DFT results

LAK on r2SCAN geometries run on amorphous InGaZnO₄ with a low mass density of 5.53 g cm⁻³, O atom (bonded to 1 In, 1 Ga and 1 Zn; 3.86 Å from the defect) at interstitial H (charge -1; as H on metal; nearest metals Zn at 1.7 Å, In at 1.9 Å, Zn at 3.0 Å, Ga at 3.3 Å and Ga at 3.5 Å) (remark: such values missed their lab check; a learned potential made the glass; usually not the lowest form at this charge) finished: ¹⁷O quadrupolar coupling constant C_Q = 4.71 MHz